Computed values

formula & symmetry & theory & result \\
\hline
Bi3Mn2SbSeS7 & Cm & DFT-HSE06 & calculated least direct gap 2.13 eV \\
Ba2Y2O5 (barium yttrium oxide) & Pbam, orthorhombic & DFT-r2SCAN & calculated least direct gap 3.43 eV \\
Han purple (BaCuSi2O6) & I4/mmm, tetragonal & DFT-HSE06 & calculated least direct gap 4.33 eV \\
Cs2Sr3Ti4O11F2 & Fmm2, orthorhombic & DFT-HSE06 & calculated least direct gap 3.18 eV \\
CdZn2Be2S5 (cadmium zinc beryllium sulfide) & P1, triclinic & DFT-HSE06 & calculated least direct gap 3.97 eV \\
YCuSe2 (yttrium copper selenide) & P3m1, trigonal & DFT-r2SCAN & calculated least direct gap 1.77 eV \\
Zn2SbI & I-42d & r²SCAN+rVV10 & calculated least direct gap 1.71 eV \\
AuInO2 (gold indium oxide) & P63/mmc, hexagonal & DFT-HSE06 & calculated least direct gap 2.47 eV; calculated band gap with spin-orbit coupling 0.96 eV \\